a-InGaZnO₄, O atom (bonded to 1 In and 2 Ga; 3.17 Å from the defect) at interstitial H (charge +1; as a hydroxyl; nearest metals In at 2.6 Å, In at 2.7 Å, Ga at 3.0 Å, Ga at 3.0 Å and Zn at 3.4 Å) by LAK on r²SCAN geometries (remark: such values missed their lab check; a learned potential made the glass) -> quadrupole coupling C_Q of ¹⁷O 5.71 MHz
bare W(110) slab, reaction [C4H3N]H* + HfCl4 → [C4H3N]HfCl3* + HCl at a full inhibitor layer of pyrrole (bound by pyrrole → C4H4N* + ½ H2; 4.7 per nm²), 1.48 nm² periodic slab, gas held at 10 Pa by transition-state theory on optB88-vdW//r²SCAN+rVV10 (remark: not checked against measurements; with estimated vibrations) -> log10 of the net rate per site in s⁻¹, ignoring competing reactions (150 °C) -10.0, log10 of the net rate per site in s⁻¹, ignoring competing reactions (250 °C) -8.3, log10 of the net rate per site in s⁻¹, ignoring competing reactions (350 °C) -7.2
first intermediate in the aqueous cleavage of the Si-O bond of SiF3-OB(OH)3⁻ (a cluster model of borosilicate glass) by HF, 3 further explicit waters, etchant at 1 mol/L, associative path; at this point: adduct by B3LYP-D4/C-PCM -> Si-O distance (bond to the leaving group) 1.623 Å
Co(CH₂CHCH₂)(CO)₂* fragmentation step giving Co(CH₂CHCH₂)(CO)* + CO* on an Co(0001) slab by optB88-vdW//rev-vdW-DF2 (remark: the same calculation in rev-vdW-DF2 missed its lab check; the saddle has no imaginary mode on a rigid slab) -> activation barrier from the adsorbed reactant 0.27 eV
TiNBr* on N/Ti-terminated TiN(100) by r²SCAN+rVV10//rev-vdW-DF2 (remark: the same calculation in rev-vdW-DF2 missed its lab check) -> formation energy (against Ti(s), HBr(g), NH3(g) and H2(g)) -2.15 eV
β-Si₃N₄ (P6₃/m), defect pair of Si-site P and a H interstitial (P(Si)–Hᵢ), charge 0, Cs symmetry, local vibrational mode: the 3rd highest of 3, mostly of atoms other than the defect's H, in a phonon gap by HSE06 at r²SCAN's lattice (remark: its lab check passed, but had no case like this) -> harmonic wavenumber 804 cm-1
beta-MoSi2 (P6222), Te on Si's site by DD-RSH-CAM (remark: an unsure finite-size correction; a less sure level; may be too deep; a charge may not be stable; this method missed its lab check) -> transition level above valence band (+2/+1) 0.34 eV, transition level below conduction band (+2/+1) 0.03 eV, transition level above valence band (+1/0) 0.35 eV, transition level below conduction band (+1/0) 0.01 eV
otherwise H-covered Ge(001)-2×1, with one B atom as the first atom's partner in its dimer, reaction Cl* + H* → HCl(g) (recombinative desorption) at neighbouring atoms of two dimers in one row (Ge-Cl and Ge-H), no H on B, 2.56 nm² cell by r²SCAN+rVV10 (remark: this method missed its lab check on barriers; no saddle was found) -> activation barrier 2.22 eV
gaseous CuF2⁺, triplet, cation of: copper difluoride by ωB97X-D3(BJ) (remark: a ground state's spin is unsure) -> shortest Cu-F distance (center to ligand) 1.668 Å, longest Cu-F distance (center to ligand) 1.769 Å, F-Cu-F angle 180 degrees
WSSe/MoSe₂ heterobilayer with AbA CbC stacking (top layer S-W-Se from the bottom up), sites labeled bottom to top, uppercase for anions and lowercase for cations, strained to the same lattice parameter by optB86b-vdW (remark: not checked against measurements) -> calculated band gap 1.13 eV
a-In–Ga–Zn–O with cation ratio In:Ga:Zn = 2:1:2, Ga atom (bonded to 4 O; 3.60 Å from the defect) at an O vacancy holding one H (charge +1; as H on metal; the missing O was bonded to 1 In, 1 Ga and 1 Zn; nearest metals Ga at 1.6 Å, Zn at 2.0 Å, In at 2.4 Å, Zn at 3.5 Å and Zn at 3.7 Å) by DFT-r2SCAN (remark: such values missed their lab check; a learned potential made the glass) -> quadrupole coupling C_Q of ⁷¹Ga -7.2 MHz, field-gradient asymmetry η 0.73
isolated neutral P–Kr atom pair, lowest-energy electronic solution found, vs. two non-interacting atoms by scalar-relativistic PBE0 (remark: not checked against measurements) -> interaction energy (0.5 Å apart) 1104.5 eV, interaction energy (0.6 Å apart) 620.6 eV, interaction energy (0.7 Å apart) 375.1 eV, interaction energy (0.8 Å apart) 243.4 eV, interaction energy (0.9 Å apart) 165.3 eV, interaction energy (1 Å apart) 113.1 eV
amorphous Rh₈₀N₂₀ (a-Rh₈₀N₂₀), generated by melt quenching by r²SCAN on PBEsol geometries (remark: some light atoms bonded to each other; a learned potential made the glass) -> density of states at the Fermi level 1.1 states/(eV atom)
bare Ru(0001), HfCl4 adsorbed on a full inhibitor layer of diethyl disulfide (bound by Et2S2 → 2 C2H5S*; 2.5 per nm²), 1.57 nm² cell by r²SCAN+rVV10 (remark: not checked against measurements; it binds more strongly between the inhibitors; the inhibitors move aside, over an unknown barrier) -> molecular adsorption energy (negative if bound) -0.83 eV
Ruddlesden-Popper-type Ca₃Ti₂O₇, (001) film at +2% biaxial strain, space group Cmc21, the ideal Ruddlesden-Popper cell's axes a ≤ b, single domain at 0 K and fixed strain by r²SCAN+rVV10 with PBEsol's Born charges and ε∞ (remark: this method missed its lab check; the cell is polar, so this may be a frozen ferroelectric's response) -> lowest principal static permittivity 22.7, middle principal static permittivity 59.6, highest principal static permittivity 72.0
amorphous In-Zn oxide (In:Zn = 5:1), O atom (bonded to 4 In; 3.57 Å from the defect) at interstitial H (charge -1; as H on metal; nearest metals In at 1.9 Å, In at 2.0 Å, In at 2.2 Å, In at 3.2 Å and Zn at 3.3 Å) by DFT-r2SCAN (remark: such values missed their lab check; a learned potential made the glass; usually not the lowest form at this charge) -> quadrupole coupling C_Q of ¹⁷O 2.65 MHz, field-gradient asymmetry η 0.59
solution-phase exchange [TaO(OH)₄(H₂O)]⁻ + H₄SiO₄ ⇄ [TaO(H₃SiO₄)(OH)₃(H₂O)]⁻ + H₂O (solvent: water), ligand, in any protonation state: silicate by ωB97M-V/SMD//B3LYP-D4 with 12 explicit outer waters plus a DLPNO-CCSD(T) correction found without them (remark: not checked against measurements, and ωB97M-V/SMD's mean absolute error on binding constants is 1.8 log units) -> log10 of the equilibrium constant at 25 °C 4.2
polar orthorhombic (Pca21) ZrO₂ with Ce on 6.25% of the cation sites, (111) film, in-plane biaxial strain -1%, a single quasi-random Zr₃₀Ce₂O₆₄ configuration, best (lowest) unconstrained path found for reversing P in 32 f.u. by HSE06 on r²SCAN+rVV10 geometries -> calculated band gap (at the transition state) 4.09 eV
gas-phase dissociative ionization e⁻ + CH2Ph → Ph⁺ + CH2 + 2 e⁻, parent molecule: benzyl radical by ωB97M-V//ωB97X-D3(BJ) (remark: not checked against measurements) -> thermochemical threshold energy at 0 K 13.38 eV
ZrO₂ (amorphous), reaction Zr-O + H2 → Zr-H + H-O of one molecule with one Zr-O bond, prior to exposure to the molecule, single site chosen for low TS energy: bond length 2.01 Å, attacked Zr bound to 7 O, leaving O bound to 2 Zr at 150° to the bond by r²SCAN+rVV10 (remark: a learned potential made the glass) -> Bader charge of the attacked Zr 2.67 e, Bader charge of the leaving O -1.24 e
Ge (Fd3̄m), under uniaxial strain perpendicular to (111), in-plane lattice parameters fixed by DFT-PBEsol (remark: not checked against measurements) -> ideal strength in uniaxial strain (first peak of the true stress) 13.6 GPa, engineering tensile strain at the peak stress 18 %
F-transfer step from adsorbed Al(CH₃)₃F to the Rh(111) surface, Al(CH₃)₃F* → Al(CH₃)₃* + F* by RPBE//rev-vdW-DF2 (remark: this method puts whole depositions too far uphill; a bond is so stretched that an adsorbate may be little more than its pieces; a pose with a barely broken bond is lower) -> reaction energy (each species adsorbed separately) 0.60 eV
polar orthorhombic (Pca21) Hf0.5Zr0.5O2 with Ba on 3.12% of the cation sites and compensating vacancies on 1.56% of the O sites, (001) film at +3% biaxial strain, one quasi-random Zr16Hf15BaO63 cell by r²SCAN+rVV10 -> mean Born effective charge of Ba 2.82 e, mean Born effective charge of Hf 5.24 e, mean Born effective charge of Zr 5.30 e, mean Born effective charge of O -2.64 e
H-transfer step from adsorbed CHNH to the Mo(321) surface, CHNH* → CNH* + H* by r²SCAN+rVV10//rev-vdW-DF2 (remark: the same calculation in rev-vdW-DF2 missed its lab check) -> activation barrier from the adsorbed reactant 0.60 eV